Task: estimate the r2SCAN result for rhombohedral RbAl₂TaO₆ (rubidium aluminum tantalum oxide) (R3̄, rhombohedral).
Answer: E_f -3.0 eV/atom

Task: estimate the r²SCAN+rVV10 result for BaPd2As2 (C2/m).
Answer: E_f -0.8 eV/atom